CCSD(T)//PBE0-D3(BJ) run on gas-phase reaction Mo2O4F4 → 2 MoO2F2 (remark: not checked against measurements) finished: dissociation enthalpy ΔH_diss at 298 K = 25.6 kJ/mol
ωB97M(2)//PBE0-D3(BJ) run on gas-phase reaction [LaEt3]2 → 2 LaEt3 (remark: not checked against measurements) finished: ΔH_diss(298 K) = 207.8 kJ/mol
PBE0-D3(BJ) run on the gas-phase reaction [BFCl2]2 → 2 BFCl2 (remark: not checked against measurements; the dimer is a loose pair) finished: ΔH_diss(298 K) = 6.2 kJ/mol, reaction entropy at 298 K and 1 bar = 138 J/(mol K)
ωB97M(2)//PBE0-D3(BJ) run on the gas-phase reaction [Mg(NCO)2]2 → 2 Mg(NCO)2 (remark: not checked against measurements) finished: ΔH_diss(298 K) = 207.3 kJ/mol
ωB97M(2)//PBE0-D3(BJ) run on gas-phase reaction [InH2Cl]2 → 2 InH2Cl (remark: not checked against measurements) finished: ΔH_diss(298 K) = 133.5 kJ/mol
r²SCAN-D4//PBE0-D3(BJ) run on gas-phase reaction [Mg(SMe)2]2 → 2 Mg(SMe)2 (remark: not checked against measurements) finished: ΔH_diss(298 K) = 218.4 kJ/mol
r²SCAN-D4//PBE0-D3(BJ) run on gas-phase reaction [GaH2(NMe2)]2 → 2 GaH2(NMe2) (remark: not checked against measurements) finished: ΔH_diss(298 K) = 184.9 kJ/mol
ωB97M(2)//PBE0-D3(BJ) run on gas-phase reaction [B(vinyl)Cl2]2 → 2 B(vinyl)Cl2 (remark: not checked against measurements; the dimer is a loose pair) finished: ΔH_diss(298 K) = 14.3 kJ/mol
ωB97M(2)//PBE0-D3(BJ) run on gas-phase reaction [Hf(NHMe)4]2 → 2 Hf(NHMe)4 (remark: not checked against measurements) finished: ΔH_diss(298 K) = 185.9 kJ/mol
PBE0-D3(BJ) run on gas-phase reaction [GeMe2]2 → 2 GeMe2 (remark: not checked against measurements; a structure keeps a stray imaginary mode) finished: ΔH_diss(298 K) = 167.3 kJ/mol, reaction entropy at 298 K and 1 bar = 173 J/(mol K)
PBE0-D3(BJ) run on gas-phase reaction [W(NH2)5]2 → 2 W(NH2)5 (remark: not checked against measurements; a ground state's spin is unsure) finished: ΔH_diss(298 K) = 64.6 kJ/mol, reaction entropy at 298 K and 1 bar = 211 J/(mol K)
CCSD(T)//PBE0-D3(BJ) run on the gas-phase reaction [Au(Me-amd)]2 → 2 Au(Me-amd), Me-amd: N,N'-dimethylacetamidinato (remark: not checked against measurements) finished: ΔH_diss(298 K) = 477.3 kJ/mol
RPBE//PBE0-D3(BJ) run on gas-phase reaction Mo3F15 → 3 MoF5 (remark: not checked against measurements; a ground state's spin is unsure) finished: dissociation enthalpy ΔH_diss at 298 K = 99.5 kJ/mol
optB88-vdW//PBE0-D3(BJ) run on gas-phase reaction Ta2F10 → 2 TaF5 (remark: not checked against measurements) finished: dissociation enthalpy ΔH_diss at 298 K = 89.2 kJ/mol
PBE0-D3(BJ) run on gas-phase reaction [In(NEt2)]2 → 2 In(NEt2) (remark: not checked against measurements) finished: ΔH_diss(298 K) = 99.8 kJ/mol, reaction entropy at 298 K and 1 bar = 174 J/(mol K)
r²SCAN-D4//PBE0-D3(BJ) run on gas-phase reaction [Ag(OMe)]2 → 2 Ag(OMe) (remark: not checked against measurements) finished: ΔH_diss(298 K) = 164.8 kJ/mol
CCSD(T)//PBE0-D3(BJ) run on gas-phase reaction [AlMe2(SMe)]2 → 2 AlMe2(SMe) (remark: not checked against measurements) finished: ΔH_diss(298 K) = 177.9 kJ/mol
ωB97M-V//PBE0-D3(BJ) run on gas-phase reaction [Zn(SiMe3)2]2 → 2 Zn(SiMe3)2 (remark: not checked against measurements; the dimer is a loose pair) finished: ΔH_diss(298 K) = 68.2 kJ/mol, ΔrG (298 K, 1 bar) = 4 kJ/mol, ΔrG (500 K, 1 bar) = -43 kJ/mol, ΔrG (700 K, 1 bar) = -90 kJ/mol
PBE0-D3(BJ) run on the gas-phase reaction [Be(OtBu)2]2 → 2 Be(OtBu)2 (remark: not checked against measurements) finished: ΔH_diss(298 K) = 232.7 kJ/mol, reaction entropy at 298 K and 1 bar = 244 J/(mol K)
ωB97M-V//PBE0-D3(BJ) run on the gas-phase reaction [BCl2Br]2 → 2 BCl2Br (remark: not checked against measurements; the dimer is a loose pair) finished: ΔH_diss(298 K) = 10.0 kJ/mol, ΔrG (298 K, 1 bar) = -35 kJ/mol, ΔrG (500 K, 1 bar) = -70 kJ/mol, ΔrG (700 K, 1 bar) = -106 kJ/mol
ωB97M-V//PBE0-D3(BJ) run on gas-phase reaction [Al(NHMe)3]2 → 2 Al(NHMe)3 (remark: not checked against measurements) finished: ΔH_diss(298 K) = 221.8 kJ/mol, ΔrG (298 K, 1 bar) = 161 kJ/mol, ΔrG (500 K, 1 bar) = 118 kJ/mol, ΔrG (700 K, 1 bar) = 76 kJ/mol
r²SCAN-D4//PBE0-D3(BJ) run on gas-phase reaction [Ga(OiPr)]2 → 2 Ga(OiPr) (remark: not checked against measurements) finished: ΔH_diss(298 K) = 126.1 kJ/mol
ωB97M(2)//PBE0-D3(BJ) run on the gas-phase reaction [TiF4]2 → 2 TiF4 (remark: not checked against measurements) finished: ΔH_diss(298 K) = 37.6 kJ/mol
CCSD(T)//PBE0-D3(BJ) run on gas-phase reaction [ZnCl(NMe2)]2 → 2 ZnCl(NMe2) (remark: not checked against measurements) finished: ΔH_diss(298 K) = 194.2 kJ/mol